DFT results

formula, symmetry, system, functional, remark, ΔHf [eV atom⁻¹], measured
monoclinic hafnium oxide, P2_1/c, -, SevenNet-0 (machine-learned potential), -, -3.59, "formation enthalpy -1144.7 kJ/mol (monoclinic, 298 K)"
monoclinic Ge2BiSb3Te8, Cm, "two-dimensional crystal, 1 layer thick", r²SCAN+rVV10, doubtful: it includes the strain energy of another functional's geometry, -0.08, -
cubic Sn3PbTe4, Pm-3m, -, r²SCAN+rVV10, -, -0.33, -
orthorhombic YInAl2O6, Imm2, -, GGA-PBEsol, -, -3.00, -
trigonal KAgBr2, P-3m1, -, SevenNet-l3i5 (machine-learned potential), -, -1.09, -
orthorhombic W2MoSi6, C222, -, GGA-PBEsol, -, -0.45, -
monoclinic SnGeCSi5, Cm, -, GGA-PBEsol, -, 0.27, -
monoclinic gallium(III) sulfide, Cc, -, LDA, -, -0.76, formation enthalpy -122.8 kcal/mol (298 K)
rhombohedral RhPt, R-3m, -, r²SCAN, -, 0.00, -
ilmenite zinc metastannate, -, -, PBEsol+D3(BJ), doubtful: it includes the strain energy of another functional's geometry, -1.65, -
orthorhombic Ga3PAsSb, Imm2, -, PET-OMAD-S (machine-learned potential), -, -0.24, -
ZrO2, P42/nmc, -, GGA-PBEsol, doubtful: it includes the strain energy of another functional's geometry, -3.52, "ZrO2 (baddeleyite, P21/c): formation enthalpy -258.2 kcal/mol"
tetragonal PdAu2Cu5, P4/mmm, -, GGA-PBE, -, -0.08, -
HfPtSe4, -, two-dimensional crystal, PET-OMat-S (machine-learned potential), -, -0.82, -
hexagonal Ti4CdAlC2, P-6m2, -, GGA-PBEsol, -, -0.69, -
monoclinic In6Se3TeS2, Cm, -, PET-OMat-S+D3(BJ) (machine-learned potential), -, -0.49, -
monoclinic Ni3Al4, C2/m, -, GGA-PBE, doubtful: it includes the strain energy of another functional's geometry, -0.38, -
MoPtNi, Imm2, -, RPBE, doubtful: it includes the strain energy of another functional's geometry, -0.22, -
monoclinic SbNbSe4, P2/m, "two-dimensional crystal, 1 layer thick", PBE+D3(BJ), -, -0.37, -
monoclinic IrRh2Al3, C2/m, -, PET-OMat-S (machine-learned potential), -, -1.04, -
GaP (gallium phosphide), -, -, SCAN, doubtful: it includes the strain energy of another functional's geometry, -0.45, formation enthalpy -103.8 kJ/mol (from red phosphorus)
BiSbTe3, R3m, -, PBEsol+D3(BJ), doubtful: it includes the strain energy of another functional's geometry, -0.15, -
tetragonal SrN2 (strontium diazenide), I4/mmm, -, PET-OMAD-S (machine-learned potential), -, -0.66, -
orthorhombic Zn2SnO4 (zinc orthostannate), Pbam, -, GGA-PBEsol, -, -1.55, -
orthorhombic BaSrSnTiO6, Pmmm, -, MACE-MPA-0 (machine-learned potential), -, -2.78, -
hexagonal Ta5NbN6, P-62m, -, PET-OMat-S (machine-learned potential), -, -1.18, -
trigonal ZrV2O6H2, P-3m1, -, PBE+D3(BJ), -, -1.95, -
monoclinic Hf2ZrS6, C2/m, "two-dimensional crystal, 1 layer thick", PET-OMAD-S+D3(BJ) (machine-learned potential), -, -1.56, -
monoclinic ordered Cd0.25Hg0.25Zn0.5Se, Pm, -, PBEsol+D3, doubtful: it includes the strain energy of another functional's geometry, -0.47, -
monoclinic ordered Sc0.8In0.2N, C2/m, -, GGA-PBE, doubtful: it includes the strain energy of another functional's geometry, -1.50, -
monoclinic ordered In0.6Al0.4P0.2As0.8, Cm, -, PET-OMAD-S (machine-learned potential), -, -0.29, -
monoclinic HfGeSi4N8, Pm, -, PET-OMat-S (machine-learned potential), -, -0.97, -